At the DFT-HSE06 level, Fr4Mn3F10 in I4/mmm shows a calculated energy gap of 5.15 eV.